Relaxed structures from a DFT study of In on Al's site near the interface of amorphous Al2O3 on amorphous InGa3Zn2O8

They can include metastable forms and reference structures, such as a clean host or a free molecule. Learned potentials proposed many of the starting structures, and made any amorphous part.

A periodic cell (Al51Ga30In11O158Zn20), relaxed in r2SCAN:
270
Lattice="11 0 0 0 11 0 0 0 25.3497" pbc="T T T"
O 7.869 9.345 0.234
Ga 8.34 3.999 0.312
O 0.305 9.978 0.303
In 2.551 3.88 0.523
Zn 7.455 0.259 0.626
Zn 3.6 0.688 0.694
O 5.62 7.193 0.728
Ga 5.55 5.244 0.97
Ga 3.454 7.347 1.022
Ga 9.608 9.139 0.954
O 9.087 5.522 1.141
O 5.797 3.18 1.207
O 3.717 5.47 1.264
O 1.57 7.862 1.267
In 0.12 6.287 1.456
O 3.033 2.266 1.739
O 8.924 2.873 1.65
Zn 10.873 2.919 1.739
O 0.356 1.035 1.815
O 3.312 10.133 1.754
Zn 1.449 9.802 1.937
O 8.985 10.572 2.148
O 6.263 0.337 2.185
O 0.804 4.455 2.401
O 9.882 7.853 2.38
Ga 6.047 2.085 2.619
O 6.063 5.504 2.806
Zn 8.352 6.417 2.769
O 3.976 7.839 2.794
O 7.287 7.998 3.119
Ga 10.272 0.4 3.19
Ga 5.657 7.277 3.347
Zn 8.677 3.668 3.353
Ga 2.846 2.003 3.513
Ga 3.886 9.865 3.462
In 7.304 10.018 3.467
O 0.388 9.879 3.647
O 0.942 6.728 3.826
O 4.667 2.553 3.882
Zn 4.785 4.583 3.887
O 7.264 2.43 3.976
Ga 10.731 8.123 4.009
Ga 1.295 4.803 4.132
O 2.907 0.338 4.181
O 9.998 1.898 4.298
O 8.735 5.261 4.329
Zn 2.805 7.143 4.291
O 5.446 9.774 4.423
O 1.782 2.939 4.643
O 3.125 5.231 4.683
O 8.683 10.688 4.938
O 2.963 8.899 5.049
Ga 8.319 1.522 5.246
O 5.191 7.221 5.175
Zn 1.635 10.352 5.165
Ga 5.522 2.463 5.568
O 5.916 4.277 5.621
O 10.068 8.008 5.682
Zn 10.709 2.921 5.893
O 0.542 4.71 5.862
Ga 4.633 8.846 5.984
O 6.672 1.154 6.157
In 7.81 5.015 6.236
Zn 4.799 5.854 6.406
O 8.764 2.879 6.522
In 2.458 3.842 6.573
Zn 10.757 6.327 6.639
In 9.138 9.588 6.716
O 0.557 10.298 6.708
O 4.082 2.44 6.75
O 4.544 10.441 7.006
O 7.108 9.167 7.227
Ga 6.317 10.807 7.41
O 0.96 2.451 7.462
O 9.194 5.745 7.518
O 1.358 7.053 7.482
O 6.314 6.016 7.655
Zn 1.514 0.58 7.781
O 3.652 5.091 7.759
O 4.223 8.044 7.799
Ga 0.862 8.741 7.777
O 8.872 0.264 8.096
Ga 4.46 1.915 8.463
In 8.041 2.221 8.496
O 10.128 8.849 8.492
O 6.136 1.162 8.726
Zn 2.899 6.707 8.721
Ga 3.868 9.781 8.687
In 6.19 7.822 8.783
O 3.157 0.738 8.899
Ga 5.448 4.832 8.943
O 2.032 9.54 8.901
O 7.128 4.002 9.085
Ga 0.374 2.736 9.23
Zn 8.776 5.131 9.283
O 9.656 3.227 9.548
O 5.503 9.703 9.634
O 0.257 0.877 9.736
O 4.509 3.297 9.668
O 1.619 3.963 9.819
Ga 9.597 10.938 9.806
Ga 9.517 7.905 9.936
O 4.857 6.301 9.964
O 7.792 7.317 9.988
Zn 1.921 0.04 10.37
O 10.074 6.23 10.391
Zn 6.313 0.234 10.579
O 8.215 1.009 10.577
O 2.112 6.93 10.624
Ga 3.086 3.349 10.819
O 9.798 9.478 11.001
In 0.758 5.396 11.2
O 3.023 9.796 11.303
O 2.454 1.751 11.496
In 9.163 2.602 11.679
Zn 7.854 6.312 11.741
Ga 4.436 6.368 11.763
Ga 2.201 8.299 11.891
O 5.313 1.036 12.044
O 3.522 4.678 12.039
O 0.013 3.531 12.062
O 8.202 4.459 12.126
O 6.084 6.899 12.406
Zn 3.679 0.17 12.508
O 10.284 1.055 12.813
Ga 1.059 1.552 12.754
Ga 9.857 9.118 12.853
O 3.499 7.477 12.969
O 8.513 7.836 12.974
O 0.638 8.348 12.994
O 0.653 5.664 13.298
Ga 6.18 1.872 13.392
O 1.963 0.052 13.456
Ga 6.745 8.243 13.527
O 8.023 2.112 13.611
O 5.983 3.684 13.655
Al 0.165 4.071 13.843
Zn 4.099 4.125 13.76
Al 7.828 4.09 13.814
O 6.57 10.039 13.752
O 1.377 2.781 14.025
Al 0.715 7.086 14.279
O 9.705 10.032 14.441
Ga 9.446 0.947 14.575
O 9.537 4.007 14.572
O 7.509 5.607 14.775
Al 3.758 7.509 14.802
O 4.204 5.707 14.998
O 5.516 1.362 15.1
O 5.773 7.614 15.074
O 3.404 9.312 15.071
Al 2.04 10.483 15.094
O 2.108 6.832 15.271
O 10.351 7.301 15.342
Al 6.486 10.845 15.291
O 3.311 3.438 15.505
Al 5.882 5.788 15.595
Al 8.781 6.516 15.705
Al 1.526 2.517 15.795
O 0.836 4.31 15.826
Al 2.541 5.146 15.843
O 8.071 0.386 15.895
O 10.573 1.905 15.896
O 2.348 0.953 16.012
Al 9.967 9.02 15.955
O 0.72 9.666 15.99
O 8.276 8.23 16.067
Al 4.816 2.698 16.152
Al 9.86 3.577 16.354
O 5.851 4.124 16.45
O 5.772 9.808 16.497
Al 6.61 8.212 16.72
Al 4.108 9.364 16.716
O 8.162 2.885 16.935
O 9.053 5.2 16.905
O 4.103 7.65 17.007
O 6.73 6.367 17.15
Al 7.366 4.43 17.333
Al 8.024 1.222 17.461
O 2.628 5.303 17.592
O 2.98 10.215 17.64
O 4.393 1.967 17.66
O 1.629 2.585 17.719
Al 1.229 9.649 17.709
Al 2.767 1.045 17.894
O 10.248 9.164 18.044
Al 2.925 6.978 18.133
O 10.421 3.511 18.177
O 1.473 7.984 18.174
O 6.607 0.622 18.32
Al 1.261 4.338 18.348
Al 0.002 1.801 18.442
O 6.887 8.53 18.449
O 0.983 0.215 18.515
O 9.432 0.834 18.454
O 0.223 5.778 18.619
Al 9.534 5.124 18.862
Al 7.302 6.832 18.917
Al 10.82 7.508 18.864
O 7.603 4.784 19.05
O 9.064 6.927 18.98
Al 5.221 1.586 19.215
Al 9.516 10.277 19.337
Al 6.426 10.05 19.364
O 3.432 0.984 19.659
O 4.774 9.318 19.66
O 3.489 6.775 19.773
O 0.542 1.876 20.144
O 1.93 4.19 20.064
O 6.018 6.395 20.07
O 6.082 2.865 20.187
O 8.015 10.085 20.213
Al 1.078 0.16 20.421
Al 6.249 4.658 20.545
O 5.702 0.424 20.573
O 9.772 4.928 20.624
O 0.24 7.667 20.605
Al 4.968 7.794 20.638
O 2.208 9.765 20.585
Al 3.887 10.528 20.65
Al 2.97 5.454 20.802
O 10.519 10.359 20.754
Al 1.285 2.981 21.224
O 4.424 4.605 21.393
Al 10.987 6.063 21.357
Al 1.804 8.223 21.533
Al 6.647 1.657 21.586
O 6.343 8.513 21.589
O 8.361 2.253 21.935
O 1.73 6.157 21.864
O 3.633 8.101 21.908
Al 7.641 9.589 21.896
Al 9.044 3.986 21.976
O 7.355 4.828 22.013
O 1.09 0.463 22.222
O 10.984 3.573 22.217
O 2.676 2.562 22.318
O 3.946 10.956 22.481
Al 10.703 10.272 22.593
O 6.994 0.079 22.734
Al 4.198 3.427 22.696
O 9.173 9.138 22.747
O 5.684 2.476 22.863
O 10.085 6.133 22.892
Al 2.535 0.887 23.041
O 0.898 8.885 23.049
Al 6.735 5.741 23.418
O 5.146 6.354 23.432
Al 4.298 7.846 23.496
Al 5.398 10.769 23.527
Al 8.794 1.801 23.631
Al 9.377 7.57 23.611
O 10.107 0.63 23.941
O 9.139 3.64 23.949
In 0.111 4.448 24.02
O 7.712 7.111 24.026
O 5.449 9.105 24.136
O 4.115 3.501 24.467
O 2.969 7.998 24.648
O 2.154 0.635 24.704
Al 5.755 2.558 24.776
Al 1.154 8.448 24.821
O 5.156 0.831 24.914
O 7.541 1.865 24.878
O 6.725 4.639 24.877
Al 6.664 8.172 25.05
O 10.377 7.777 25.056
O 0.65 2.756 25.236
O 1.303 5.503 25.203
Al 0.476 0.859 25.289

A periodic cell (Al51Ga30In11O158Zn20), relaxed in r2SCAN:
270
Lattice="11 0 0 0 11 0 0 0 25.3497" pbc="T T T"
O 7.846 9.345 0.233
Ga 8.359 4.07 0.298
O 0.302 9.987 0.318
In 2.542 3.883 0.523
Zn 7.411 0.257 0.6
Zn 3.589 0.696 0.693
O 5.59 7.182 0.702
Ga 5.541 5.237 0.973
Ga 3.433 7.337 1.033
Ga 9.591 9.155 0.958
O 5.777 3.19 1.2
O 9.047 5.587 1.151
O 3.705 5.464 1.278
O 1.553 7.862 1.278
In 0.088 6.291 1.437
O 8.916 2.925 1.633
O 3.019 2.269 1.738
Zn 10.863 2.943 1.702
O 0.343 1.06 1.807
O 3.301 10.143 1.758
Zn 1.443 9.799 1.949
O 8.972 10.587 2.143
O 6.25 0.352 2.185
O 0.769 4.474 2.41
O 9.875 7.874 2.383
Ga 6.042 2.101 2.614
O 6.051 5.517 2.808
Zn 8.339 6.446 2.792
O 3.964 7.846 2.795
O 7.264 8.02 3.107
Ga 10.263 0.419 3.178
Zn 8.672 3.696 3.345
Ga 5.642 7.288 3.354
Ga 2.838 2.017 3.513
Ga 3.879 9.88 3.464
In 7.294 10.038 3.465
O 0.379 9.9 3.647
O 0.934 6.745 3.848
O 4.659 2.569 3.878
Zn 4.769 4.598 3.884
O 7.262 2.451 3.966
Ga 10.726 8.14 4.008
Ga 1.277 4.82 4.134
O 2.905 0.354 4.186
O 9.99 1.913 4.291
O 8.728 5.28 4.338
Zn 2.795 7.156 4.301
O 5.437 9.786 4.426
O 1.772 2.953 4.641
O 3.113 5.241 4.688
O 8.672 10.706 4.934
O 2.953 8.916 5.05
Ga 8.313 1.542 5.237
O 5.18 7.235 5.18
Zn 1.626 10.372 5.162
Ga 5.513 2.48 5.563
O 5.911 4.292 5.62
O 10.057 8.026 5.68
Zn 10.71 2.923 5.885
O 0.532 4.718 5.868
Ga 4.621 8.861 5.987
O 6.664 1.169 6.144
In 7.806 5.024 6.241
Zn 4.795 5.862 6.406
O 8.761 2.892 6.518
In 2.453 3.857 6.57
Zn 10.748 6.341 6.628
O 4.077 2.454 6.749
In 9.135 9.608 6.71
O 0.545 10.316 6.701
O 4.537 10.455 7.008
O 7.105 9.185 7.223
Ga 6.311 10.823 7.395
O 0.961 2.455 7.457
O 9.19 5.767 7.521
O 1.351 7.069 7.469
O 6.312 6.029 7.652
Zn 1.526 0.586 7.773
O 3.648 5.104 7.761
O 4.218 8.058 7.802
Ga 0.855 8.755 7.766
O 8.878 0.279 8.092
Ga 4.463 1.929 8.46
In 8.045 2.231 8.492
O 10.125 8.867 8.492
O 6.139 1.173 8.718
Zn 2.889 6.72 8.71
Ga 3.868 9.794 8.693
In 6.192 7.838 8.778
O 3.161 0.756 8.904
Ga 5.449 4.845 8.94
O 2.026 9.567 8.88
O 7.129 4.013 9.077
Ga 0.376 2.742 9.224
Zn 8.779 5.135 9.279
O 9.66 3.237 9.544
O 5.503 9.713 9.635
O 0.257 0.89 9.742
O 4.514 3.31 9.667
O 1.622 3.967 9.818
Ga 9.603 10.943 9.799
Ga 9.515 7.918 9.931
O 4.869 6.316 9.962
O 7.787 7.346 9.995
Zn 1.92 0.054 10.364
O 10.057 6.24 10.403
Zn 6.325 0.24 10.568
O 8.223 1.015 10.574
O 2.087 6.943 10.597
Ga 3.09 3.357 10.816
O 9.809 9.487 11
In 0.752 5.403 11.19
O 3.029 9.802 11.278
O 2.468 1.756 11.501
In 9.176 2.602 11.677
Zn 7.883 6.318 11.737
Ga 4.472 6.369 11.759
Ga 2.208 8.303 11.865
O 5.332 1.036 12.039
O 3.542 4.689 12.03
O 0.014 3.543 12.058
O 8.212 4.46 12.126
O 6.112 6.89 12.422
Zn 3.697 0.169 12.489
O 10.301 1.05 12.812
Ga 1.078 1.533 12.759
Ga 9.876 9.126 12.85
O 3.521 7.491 12.938
O 8.537 7.84 12.979
O 0.656 8.352 12.984
O 0.676 5.665 13.291
Ga 6.206 1.865 13.386
O 1.988 0.033 13.452
Ga 6.772 8.242 13.533
O 8.047 2.115 13.609
O 6.005 3.676 13.663
Zn 4.126 4.131 13.742
Al 0.178 4.074 13.835
Al 7.843 4.096 13.814
O 6.588 10.036 13.758
O 1.382 2.778 14.016
Al 0.738 7.089 14.267
O 9.73 10.032 14.445
Ga 9.461 0.947 14.576
O 9.554 4.018 14.576
O 7.529 5.615 14.777
Al 3.783 7.513 14.76
O 4.233 5.719 14.98
O 5.539 1.36 15.091
O 5.793 7.621 15.085
O 3.432 9.296 15.082
Al 2.07 10.472 15.095
O 2.14 6.845 15.25
O 10.375 7.3 15.333
Al 6.499 10.841 15.297
O 3.338 3.447 15.478
Al 5.905 5.8 15.603
Al 8.806 6.517 15.704
Al 1.553 2.518 15.779
O 0.867 4.318 15.821
Al 2.572 5.159 15.823
O 8.085 0.392 15.891
O 10.583 1.907 15.899
O 2.378 0.954 15.988
Al 9.997 9.012 15.951
O 0.746 9.659 15.997
Al 4.85 2.715 16.124
O 8.306 8.231 16.083
Al 9.87 3.583 16.354
O 5.876 4.141 16.451
O 5.795 9.803 16.51
Al 6.635 8.209 16.738
Al 4.132 9.343 16.732
O 8.174 2.894 16.944
O 9.078 5.216 16.916
O 4.154 7.644 17.074
O 6.767 6.371 17.162
Al 7.39 4.449 17.343
Al 8.039 1.224 17.458
O 4.431 1.982 17.625
O 2.658 5.31 17.568
O 3.006 10.227 17.63
O 1.645 2.575 17.677
Al 1.258 9.653 17.716
Al 2.801 1.062 17.869
O 10.289 9.141 18.076
O 10.442 3.513 18.159
Al 2.96 6.958 18.171
O 1.525 7.995 18.204
O 6.627 0.613 18.318
Al 1.283 4.33 18.291
O 9.445 0.815 18.448
Al 0.017 1.797 18.405
O 1 0.223 18.504
O 6.922 8.527 18.467
O 0.252 5.778 18.604
Al 9.57 5.124 18.884
Al 10.891 7.498 18.905
Al 7.341 6.83 18.95
O 7.645 4.804 19.061
O 9.117 6.939 19.079
Al 5.255 1.607 19.186
Al 9.512 10.258 19.336
Al 6.43 10.041 19.366
O 3.481 1.031 19.618
O 4.771 9.304 19.681
O 3.453 6.713 19.837
O 1.974 4.106 19.954
O 0.527 1.891 20.118
O 6.015 6.386 20.062
O 6.125 2.857 20.174
O 8.015 10.079 20.232
Al 1.048 0.207 20.41
O 5.704 0.424 20.558
Al 6.248 4.647 20.553
O 9.84 4.887 20.642
O 2.245 9.877 20.553
Al 3.936 10.602 20.623
O 0.474 7.568 20.663
Al 4.937 7.763 20.652
O 10.543 10.298 20.742
Al 2.95 5.336 20.812
Al 1.247 3.029 21.201
O 4.45 4.558 21.376
Al 0.043 6.007 21.403
Al 1.817 8.469 21.537
Al 6.644 1.64 21.603
O 6.31 8.49 21.604
O 3.54 8.062 21.928
Al 7.609 9.572 21.907
O 8.339 2.231 21.968
Al 9.049 3.944 21.975
O 7.37 4.823 22.006
O 1.657 5.551 22.02
O 1.055 0.469 22.215
O 10.872 3.358 22.238
O 2.646 2.563 22.298
O 3.927 10.966 22.469
Al 10.665 10.307 22.611
O 6.947 0.049 22.729
Al 4.176 3.41 22.695
O 9.16 9.139 22.744
O 5.661 2.458 22.86
O 10.099 6.153 22.89
Al 2.506 0.898 23.024
O 0.899 8.94 23.06
Al 6.726 5.738 23.403
O 5.134 6.351 23.38
Al 4.267 7.827 23.505
Al 5.367 10.763 23.532
Al 9.364 7.568 23.612
Al 8.83 1.852 23.665
In 0.227 4.438 23.9
O 10.099 0.628 23.959
O 9.158 3.678 23.973
O 7.695 7.114 24.016
O 5.412 9.096 24.135
O 4.103 3.495 24.463
O 2.151 0.623 24.69
O 2.943 7.986 24.656
Al 5.756 2.559 24.77
Al 1.141 8.466 24.838
O 5.154 0.826 24.924
O 7.534 1.862 24.866
O 6.713 4.646 24.868
O 10.367 7.8 25.049
Al 6.644 8.171 25.045
O 0.666 2.759 25.214
O 1.277 5.495 25.214
Al 0.481 0.866 25.293

A periodic cell (Al51Ga30In11O158Zn20), relaxed in HSE06:
270
Lattice="11 0 0 0 11 0 0 0 25.3497" pbc="T T T"
O 7.838 9.336 0.227
Ga 8.359 4.093 0.29
O 0.295 9.983 0.312
In 2.552 3.874 0.491
Zn 7.342 0.234 0.565
Zn 3.576 0.7 0.686
O 5.583 7.18 0.664
Ga 5.538 5.244 0.957
Ga 3.433 7.327 1.009
Ga 9.581 9.152 0.956
O 9.04 5.607 1.137
O 5.779 3.183 1.187
O 3.703 5.459 1.229
O 1.549 7.849 1.255
In 0.078 6.29 1.42
O 8.924 2.956 1.617
O 3.005 2.284 1.735
Zn 10.873 2.955 1.671
O 0.326 1.067 1.781
O 3.289 10.163 1.776
Zn 1.438 9.781 1.935
O 6.26 0.356 2.195
O 8.977 10.562 2.16
O 0.717 4.499 2.428
O 9.885 7.871 2.378
Ga 6.055 2.106 2.607
O 6.03 5.529 2.787
Zn 8.338 6.454 2.791
O 3.967 7.843 2.761
O 7.254 8.026 3.092
Ga 10.268 0.424 3.154
Zn 8.671 3.686 3.344
Ga 5.635 7.299 3.341
Ga 2.847 2.029 3.512
Ga 3.88 9.905 3.471
In 7.299 10.034 3.462
O 0.378 9.907 3.639
O 4.67 2.574 3.869
Zn 4.777 4.603 3.89
O 0.937 6.764 3.863
O 7.268 2.444 3.961
Ga 10.725 8.15 4.005
Ga 1.276 4.837 4.132
O 2.911 0.374 4.197
O 9.986 1.885 4.299
O 8.695 5.276 4.333
Zn 2.805 7.163 4.266
O 5.442 9.77 4.41
O 1.784 2.971 4.632
O 3.112 5.249 4.673
O 2.965 8.924 5.021
O 8.628 10.694 4.964
Ga 8.304 1.532 5.238
O 5.167 7.23 5.163
Zn 1.627 10.362 5.15
Ga 5.5 2.483 5.564
O 5.909 4.29 5.621
O 10.05 8.049 5.674
Zn 10.694 2.937 5.893
O 0.533 4.723 5.859
Ga 4.619 8.853 5.97
O 6.648 1.181 6.146
In 7.796 5.013 6.232
Zn 4.794 5.87 6.415
O 8.751 2.879 6.519
In 2.446 3.861 6.555
Zn 10.742 6.353 6.622
In 9.118 9.602 6.723
O 0.584 10.316 6.718
O 4.07 2.463 6.751
O 4.54 10.442 6.995
O 7.104 9.191 7.25
Ga 6.304 10.827 7.385
O 0.956 2.485 7.47
O 9.179 5.747 7.496
O 1.324 7.083 7.497
O 3.626 5.102 7.75
O 6.303 6.024 7.661
Zn 1.505 0.616 7.784
O 4.223 8.05 7.783
Ga 0.853 8.772 7.797
O 8.878 0.281 8.103
Ga 4.454 1.926 8.456
In 8.041 2.225 8.498
O 10.114 8.871 8.497
O 6.13 1.167 8.715
Zn 2.87 6.714 8.71
Ga 3.868 9.783 8.668
In 6.18 7.834 8.78
O 3.158 0.744 8.885
Ga 5.443 4.842 8.946
O 2.045 9.532 8.92
O 7.118 4 9.065
Ga 0.369 2.747 9.239
Zn 8.777 5.13 9.258
O 9.651 3.228 9.549
O 5.482 9.703 9.634
O 0.265 0.885 9.727
O 4.489 3.308 9.656
Ga 9.603 10.954 9.809
O 1.603 3.963 9.86
Ga 9.493 7.923 9.933
O 4.863 6.309 9.968
O 7.774 7.335 9.989
Zn 1.944 0.051 10.366
O 10.048 6.247 10.394
Zn 6.309 0.241 10.567
O 8.226 1.022 10.581
O 2.089 6.918 10.632
Ga 3.082 3.354 10.831
O 9.788 9.486 11.005
In 0.721 5.408 11.202
O 3.002 9.794 11.331
O 2.457 1.751 11.516
In 9.166 2.604 11.69
Zn 7.856 6.317 11.75
Ga 4.456 6.365 11.764
Ga 2.201 8.284 11.89
O 3.575 4.67 12.039
O 5.34 1.021 12.066
O 10.982 3.561 12.066
O 8.191 4.452 12.143
O 6.09 6.898 12.43
Zn 3.705 0.143 12.522
O 10.31 1.065 12.827
Ga 1.09 1.517 12.795
Ga 9.864 9.108 12.854
O 3.51 7.471 12.963
O 8.514 7.843 12.982
O 0.639 8.332 12.993
O 0.668 5.655 13.302
Ga 6.213 1.848 13.412
O 1.998 0.037 13.497
Ga 6.754 8.237 13.55
O 8.052 2.103 13.616
O 6.012 3.655 13.702
Al 0.157 4.066 13.831
Zn 4.143 4.136 13.761
Al 7.839 4.088 13.832
O 6.569 10.026 13.79
O 1.369 2.789 14.029
Al 0.728 7.074 14.279
O 9.724 10.028 14.442
Ga 9.458 0.946 14.581
O 9.546 4.017 14.592
O 7.524 5.606 14.797
Al 3.771 7.497 14.788
O 4.231 5.712 15.006
O 5.539 1.351 15.111
O 5.793 7.61 15.105
O 3.426 9.281 15.101
Al 2.071 10.465 15.133
O 2.127 6.823 15.26
O 10.359 7.293 15.334
Al 6.493 10.831 15.325
O 3.335 3.442 15.487
Al 5.902 5.794 15.624
Al 8.793 6.511 15.727
Al 1.536 2.517 15.792
Al 2.567 5.144 15.838
O 8.082 0.387 15.9
O 10.575 1.905 15.899
O 0.86 4.307 15.857
Al 9.992 9.005 15.937
O 2.366 0.958 16.005
O 0.731 9.652 16.01
Al 4.847 2.712 16.136
O 8.307 8.229 16.099
Al 9.873 3.577 16.364
O 5.873 4.137 16.473
O 5.787 9.789 16.532
Al 6.636 8.201 16.752
Al 4.125 9.326 16.75
O 9.079 5.208 16.929
O 8.176 2.889 16.955
O 4.136 7.626 17.074
O 6.776 6.366 17.171
Al 7.394 4.441 17.35
Al 8.041 1.219 17.466
O 4.428 1.972 17.631
O 2.648 5.302 17.579
O 2.983 10.219 17.618
O 1.636 2.565 17.689
Al 1.238 9.644 17.73
Al 2.795 1.055 17.873
O 10.293 9.134 18.099
O 10.439 3.509 18.169
Al 2.946 6.947 18.177
O 1.517 7.987 18.216
O 6.631 0.605 18.325
Al 1.27 4.322 18.286
Al 0.019 1.795 18.417
O 0.993 0.216 18.515
O 9.449 0.814 18.45
O 6.913 8.509 18.48
O 0.247 5.772 18.623
Al 9.566 5.121 18.89
Al 10.886 7.492 18.918
Al 7.339 6.816 18.961
O 7.639 4.798 19.067
O 9.113 6.929 19.087
Al 5.255 1.589 19.185
Al 9.52 10.261 19.339
Al 6.428 10.024 19.38
O 3.485 1.016 19.613
O 4.756 9.298 19.666
O 3.456 6.7 19.836
O 1.972 4.097 19.944
O 0.53 1.887 20.126
O 6.014 6.375 20.073
O 6.123 2.843 20.177
O 8.022 10.08 20.225
Al 1.044 0.205 20.416
O 5.702 0.41 20.558
Al 6.244 4.634 20.555
O 9.829 4.881 20.647
Al 4.932 7.758 20.642
O 2.239 9.877 20.556
Al 3.932 10.592 20.616
O 0.477 7.557 20.672
O 10.541 10.297 20.749
Al 2.949 5.321 20.804
Al 1.243 3.038 21.2
O 4.446 4.54 21.372
Al 0.043 5.99 21.397
Al 1.81 8.471 21.537
Al 6.644 1.632 21.596
O 6.305 8.514 21.566
O 3.532 8.061 21.919
Al 7.611 9.575 21.895
O 8.334 2.229 21.97
Al 9.042 3.938 21.975
O 7.364 4.811 22.007
O 1.651 5.514 22.008
O 1.049 0.46 22.218
O 10.864 3.357 22.233
O 2.639 2.555 22.292
O 3.921 10.967 22.461
Al 10.661 10.305 22.611
O 6.95 0.046 22.72
Al 4.175 3.387 22.681
O 9.156 9.139 22.736
O 5.654 2.433 22.855
O 10.107 6.151 22.886
Al 2.499 0.893 23.015
O 0.891 8.937 23.057
O 5.139 6.365 23.348
Al 6.722 5.739 23.393
Al 4.265 7.833 23.492
Al 5.364 10.767 23.51
Al 9.368 7.569 23.598
Al 8.825 1.853 23.664
In 0.218 4.43 23.889
O 10.095 0.63 23.952
O 9.155 3.678 23.971
O 7.696 7.117 23.989
O 5.414 9.099 24.11
O 4.105 3.474 24.446
O 2.94 7.989 24.643
O 2.149 0.619 24.681
Al 5.758 2.546 24.762
Al 1.132 8.466 24.831
O 5.163 0.807 24.924
O 7.527 1.854 24.854
O 6.71 4.658 24.863
O 10.36 7.805 25.04
Al 6.641 8.166 25.017
O 0.677 2.756 25.192
O 1.259 5.464 25.216
Al 0.478 0.864 25.278
